DFT results

| formula | system | functional | result |
|---|---|---|---|
| silicon | B_{Si}–Crᵢ center, charge +1, spin 2, about Cs symmetry, nucleus: Si with 4 Si at 2.35 to 2.46 Å and 1 Cr at 2.47 Å, 2.47 Å from the atom with the most spin, mean of 2 alike | HSE06 | net spin on the atom (in its Voronoi cell) 0.052 electrons; net s spin on the atom (in its PAW sphere) -0.004 electrons; net p spin on the atom (in its PAW sphere) 0.002 electrons; net d spin on the atom (in its PAW sphere) 0.008 electrons |
| 4H-silicon carbide | C_{Si}–V_{Si} center, 4H polytype, charge -3, spin 1/2, on the hexagonal site of Si and the quasi-cubic site of Si, about Cs symmetry, nucleus: Si with 4 C at 1.86 to 1.92 Å, 1.88 Å from the atom with the most spin, mean of 2 alike | r2SCAN on HSE06 geometries | net spin on the atom (in its Voronoi cell) 0.003 electrons |